First-principles data

bare (110) face of tungsten, reaction Mo(cht)(CO)3 → Mo(cht)(CO)2* + CO* (Mo(cht)(CO)3 = tricarbonyl(cycloheptatriene)molybdenum) at a full inhibitor layer of pyridine (bound by pyridine → C5H4N* + ½ H2; 4.7 per nm²), surface cell area 1.48 nm², p = 10 Pa by transition-state theory on r2SCAN+rVV10 (remark: not checked against measurements; a higher saddle may lie on the way; the inhibitors move aside, over an unknown barrier; with estimated vibrations) -> log₁₀ of the net reaction rate per surface site (s⁻¹) at 150 °C, side reactions ignored -25.7, log₁₀ of the net reaction rate per surface site (s⁻¹) at 250 °C, side reactions ignored -21.6, log₁₀ of the net reaction rate per surface site (s⁻¹) at 350 °C, side reactions ignored -18.8
NH2/NH-terminated amorphous Si3N4 (4.3 NH2/nm², 4.3 NH/nm²), reaction N-H* + HfCl4 → N-HfCl3* + HCl at a full inhibitor layer of phenol (bound by phenol → C6H5O* + H*; 1.7 per nm²), less one molecule per cell,, surface cell area 1.16 nm², p = 10 Pa by transition-state theory on ωB97M-V//r2SCAN+rVV10 (remark: not checked against measurements; its edge-sharing tetrahedra may be unusually reactive; one patch of a glass that a learned potential made; the slab has a lower form; with estimated vibrations) -> log₁₀ of the net reaction rate per surface site (s⁻¹) at 150 °C, side reactions ignored 3.8, log₁₀ of the net reaction rate per surface site (s⁻¹) at 250 °C, side reactions ignored 4.1, log₁₀ of the net reaction rate per surface site (s⁻¹) at 350 °C, side reactions ignored 4.1